Crystal & Space group & System & Functional & Result & experiment \\
\hline
γ-GeTe & - & (001)-plane biaxial strain: +1% & r2SCAN+rVV10 & a-axis length 12.16 Å; unit-cell parameter b 4.223 Å; cell length c 4.279 Å; theoretical density 6.053 g/cc; mean nearest-neighbour (NN) spacing 2.821 Å; shortest Te nearest-neighbour distance 2.821 Å & unstrained GeTe (R3m): density = 6.14 g/cm³ \\
BaSeSO$_{6}$ & No. 146 & (0001)-plane biaxial strain: +0.8% & HSE06+D3 & mean atomic volume 23 Å³/atom & - \\
GaNbF$_{6}$ & No. 225 & - & r²SCAN & mean atomic volume 23 Å³/atom & - \\
CaMg2S3 & Immm & - & PET-MAD-S 1.6 (machine-learned potential) & ΔE$_{f}$ -1.9 eV per atom & - \\